DFT results

Formula & Symmetry & Theory & Result \\
\hline
Ca2La2Rh & P4/mmm & DFT-r2SCAN & single-crystal elastic constant C11 71.1 GPa; single-crystal elastic constant C12 23.2 GPa; single-crystal elastic constant C13 19.1 GPa; single-crystal elastic constant C33 53.2 GPa; single-crystal elastic constant C44 13.7 GPa; single-crystal elastic constant C66 16.8 GPa \\
Cs$_3$RbCd$_2$Cl$_8$ & P$\bar{3}$m1 & r2SCAN+rVV10 & occupation n_3p per Cl atom 5.7; mean energy of the filled chlorine 3p states measured from the valence band edge -0.79 eV \\